Calculated properties

- amorphous InGaZnO4 of low density (5.24 g/cm³), In atom (bonded to 6 O; 3.08 Å from the defect) at interstitial H (charge -1; as a hydroxyl; nearest metals Ga at 2.4 Å, Zn at 2.5 Å, Zn at 2.5 Å, In at 2.6 Å and In at 3.1 Å): LAK on r2SCAN geometries (remark: such values missed their lab check, which had only other elements; a learned potential made the glass; metals trap two of the electrons, and in HSE06 such forms are almost never as stable as charge +1; includes a lasting rearrangement of the glass) nuclear quadrupole interaction constant C_Q(¹¹⁵In) -182 MHz
- AlAu [P21/m], gold-on-aluminum antisite defect (Au_{Al}), site of multiplicity 2 and symmetry m, lowest such form found, cell with β = 92°: RPBE + dilute-defect thermodynamics (remark: not checked against measurements) effective formation energy at 300 °C in the stoichiometric crystal 1.04 eV, apparent defect formation energy at 300 °C, 0.2 at.% excess Al 1.73 eV, apparent defect formation energy at 300 °C, 0.2 at.% excess Au -0.07 eV
- H–Si(111) (one H on each surface Si), ordered monolayer of the alkene C6H12 (Si-H* + R-CH=CH2 → Si-CH2CH2R*, R = butyl): BEEF-vdW on rev-vdW-DF2 geometries (remark: this kind of calculation missed its lab check) most stable coverage by energy per molecule (among 3.13, 3.91 and 5.21) 3.13 molecules/nm²
- 3C-SiC [F-43m], tantalum on the carbon site (Ta_{C}), charge +1, Ta relaxed off the site: HSE06 (partly with r2SCAN force constants) + T-matrix (remark: not checked against measurements; the defect's scattering is probably a little low; a weak resonance can come from the cell's size; from a small supercell, whose images affect the defect strongly) phonon-scattering resonance frequency f_res 3.6 THz
- one W adatom on free-standing monolayer 1H-MoS2 with a 21.8° pentagon-heptagon tilt boundary containing Mo-Mo bonds, at the transition state for passing through: r2SCAN+rVV10 vertical distance from the sheet midplane 0.91 Å, Bader charge of W 0.86 e, shortest tungsten–sulfur distance 2.41 Å, shortest tungsten–molybdenum distance 2.46 Å, distortion energy of the sheet 1.74 eV
- Cs (single atom) / free-standing pristine 1L 1H-TaS2: RPBE on rev-vdW-DF2 geometries (remark: not checked against measurements) activation energy for penetration of the sheet from the site where it lands 12.94 eV
- silver atom replacing indium in a free-standing InSe monolayer: HSE (remark: such sites, shapes and spins missed their lab check) overall spin moment when the charge is +2 0.0 Bohr magnetons, nearest-neighbour Ag–Se distance in charge state +2 2.53 Å, Bader charge of the Ag atom in charge state +2 0.27 e, overall spin moment when the charge is +1 1 Bohr magnetons, nearest-neighbour Ag–Se distance in charge state +1 2.50 Å, Bader charge of the Ag atom in charge state +1 0.29 e
- one Cr atom on a free-standing octahedral (1T) TiS2 monolayer missing one S atom from the upper face and a nearest S atom from the lower face: r2SCAN+rVV10 (remark: this method missed its lab check; includes a lasting relaxation of the sheet; the empty opening is metastable; a lower state that displaces an atom of the sheet isn't counted; a site away from the opening is lower) binding strength at the deepest site, measured from the isolated atom (positive if bound) 3.10 eV, lowest-energy-site energy with respect to bulk chromium 0.65 eV, ΔE at the most stable site, relative to an adatom on the defect-free sheet 0.17 eV
- amorphous SiCN:H with a hydrogen content of 39 at.% (simulation cell Si36N22C28H54), reaction Si-H + NH3 → Si-NH2 + H2 of one molecule with one Si-H bond, at one 1.49 Å bond picked for a low product, with the attacked Si bonded to 1 H, 2 N and 1 C, and the leaving H to 1 Si: r2SCAN+rVV10 (remark: this method missed its lab check on reaction energies; the glass is a bond-switching model) reaction free energy ΔG (T = 25 °C, p = 1 bar for each gas, byproduct desorbed into the gas) -0.75 eV, reaction free energy ΔG (T = 400 °C, p = 1 bar for each gas, byproduct desorbed into the gas) -0.65 eV, reaction free energy ΔG (T = 900 °C, p = 1 bar for each gas, byproduct desorbed into the gas) -0.58 eV
- hydroxyl-covered (0001) plane of α-phase Al2O3 with 15.3 × 10¹⁴ bridging OH groups per cm², ordered monolayer of the aminosilane C12H29NSi (O-H* + R-SiMe2(NMe2) → O-SiMe2R* + HNMe2, R = octyl), 3.41 molecules per nm², 2 per cell: optB88-vdW on rev-vdW-DF2 geometries (remark: not checked against measurements) energy of reaction per attached molecule starting from the unfunctionalised substrate and the gas (negative if downhill) -0.22 eV
- pristine Ru(0001), band of the up-and-down vibration of H bonded to three Ru (one mode per cell) at the reacting site after the step NH3 → NH2* + H* (NH3 dissociates at a bond to H), 1.0 nm² cell: GGA-PBEsol (remark: such values missed their lab check in r2SCAN+rVV10; the product may have lower forms) ν̃_harm 1122 cm-1
- amorphous multicomponent oxide with In, Ga and Zn cations in a mole ratio of 3:1:2, In atom (bonded to 6 O; 3.92 Å from the defect) at an O vacancy holding two H (charge 0; as two H on metals; the missing O was bonded to 2 In, 1 Ga and 1 Zn; nearest metals In at 2.1 Å, In at 2.1 Å, Ga at 2.3 Å, Zn at 2.8 Å and Ga at 3.3 Å): r²SCAN (remark: not checked against measurements; a learned potential made the glass; includes a lasting rearrangement of the glass; with the core hole its sign may differ) ΔE_B(In 1s, initial state) with respect to the pristine-film In average 0.10 eV, initial-state In 1s core-level binding energy shift relative to the same atom in the defect-free structure 0.10 eV
- amorphous SiO2 with 4.1 OH per nm², carrying the product of O-H* + RuCpEt(CO)2 → O-Ru(C5H5)(CO)2* + C2H6, reaction Ru(C5H5)(CO)2* + H2 → RuH(CO)2* + CpH, 1.45 nm² cell, gas at 10 Pa: transition-state theory on optB88-vdW//r2SCAN+rVV10 (remark: not checked against measurements; one patch of a glass that a learned potential made; other bonds change too; the precursor's own reaction is doubtful; the slab has a lower form; with estimated vibrations) log10 of the net turnover frequency in s⁻¹ at 150 °C, neglecting competing reactions -17.1, log10 of the net turnover frequency in s⁻¹ at 250 °C, neglecting competing reactions -13.1, log10 of the net turnover frequency in s⁻¹ at 350 °C, neglecting competing reactions -10.4, log10 of the net turnover frequency in s⁻¹ at 450 °C, neglecting competing reactions -8.4
- the sixth transition state in the aqueous cleavage of the Si-N bond of Si(NH2)2(OH)-NHSiH3 (a cluster model of silicon nitride) by H2F3⁻, 3 further explicit waters, etchant at 1 mol/L, associative path; at this point: Si-N breaks: ωB97M-V/SMD//B3LYP-D4 Wiberg index of the scissile Si–N bond to the leaving group 0.13, IAO atomic charge at the Si centre 1.88 e, net atomic charge of the leaving N from IAO population analysis -1.00 e
- beta-Si3N4 [P63/m], Al on Si's site next to C on Si's site, charge 0, C1 symmetry: PBEsol at r2SCAN's lattice average distance between the defect C atom and 3 neighboring N atoms 1.387 Å
- an extra Zn atom in amorphous Al3O3N, mean over cells' lowest sites: r²SCAN (remark: not checked against measurements; a learned potential made the glass) (2+/0) transition level above the valence band 2.29 eV
- gaseous AlMe2(NCO), name: (isocyanato)dimethylaluminium: ωB97M-V//ωB97X-D3(BJ) Al 3p component of the MO hosting the attached electron after geometry relaxation of the anion 50 %, Al 3s component of the MO hosting the attached electron after geometry relaxation of the anion 20 %, C 2p component of the MO hosting the attached electron after geometry relaxation of the anion 7 %, H 1s component of the MO hosting the attached electron after geometry relaxation of the anion 6 %, contribution from outside the free atoms' occupied shells to the extra electron's orbital in the optimised anion 12 %, r_rms of the extra electron's orbital in the relaxed anion 2.3 Å
- m-phase ZrO2 (P21/c) containing yttrium at 6.25% and niobium at 6.25% of all cations, clamped to the polar phase's (001) plane at 0% biaxial strain, in its own lowest orientation, one quasi-random Zr28Y2Nb2O64 cell: r²SCAN (remark: not checked against measurements) mean static k value at fixed strain 21.1, static ε_zz at fixed strain, z along the film normal, the long axis along z and the twofold axis normal to z 17.2, mean electronic dielectric constant 4.92, minimum principal static dielectric constant (clamped, constant strain) 16.9, intermediate principal value of the clamped static dielectric tensor 23.1, largest principal low-frequency dielectric constant, clamped (fixed strain) 23.4
- gaseous CoOBr⁻, quartet, anion of: bromooxocobalt: ωB97X-D3(BJ) mode 1 harmonic frequency (4 modes sorted low to high) 117 cm-1, mode 2 harmonic frequency (4 modes sorted low to high) 118 cm-1, mode 3 harmonic frequency (4 modes sorted low to high) 246 cm-1, mode 4 harmonic frequency (4 modes sorted low to high) 886 cm-1
- β-Ga2O3, niobium on the gallium site (Nb_{Ga}), on the 4i site with 6 O neighbours at a mean 2.00 Å: r2SCAN with HSE06 band edges (remark: a lower state may be missing; a further charge may be stable) q_max (stable charge states) 2 e, lowest stable charge state 0.00 e
- atomic O/Ni(100), clean surface, coverage 1.04 per nm²: rev-vdW-DF2 (remark: the same calculation in r2SCAN+rVV10 missed its lab check) adsorption energy, negative when adsorption is favourable -5.87 eV, E_ads (vs. ½ O2) -2.78 eV
- the gas-phase ion-pair formation e⁻ + NbF5(AsH3) → NbF5⁻ + AsH3⁺ + e⁻: r2SCAN-D4//ωB97X-D3(BJ) (remark: not checked against measurements) reaction threshold energy from thermochemistry at 0 K 8.53 eV
- RuAl [Pm-3m], in shear on (123) along [11-1], other stresses relaxed: GGA-PBEsol (remark: the same calculation in r2SCAN missed its lab check; in r2SCAN an instability sets in before the peak) theoretical shear strength at the first true-stress peak 20.0 GPa
- GaN, magnesium on the gallium site (Mg_{Ga}), in its lowest form at each charge: HSE (remark: not checked against measurements) relaxation volume at charge -1, Fermi level at the top of the valence band 3.0 Å³, relaxation volume for q = -1, E_F at the CBM -3.1 Å³, dE_f/dε_∥ ((001) biaxial strain, tension positive, charge state -1, E_F = E_VBM) -45 meV/%, ∂E_form/∂ε for [100] uniaxial loading with free lateral relaxation, tensile strain positive, charge -1, Fermi energy at the VBM -15 meV/%